Computed values

ordered Al0.5InGa0.5O3 (R3) was studied in WC (remark: doubtful: it includes the strain energy of another functional's geometry), where its ΔH_mix relative to In3GaO6 (R3) and Al3GaO6 (R3) equals 47.34 meV/atom.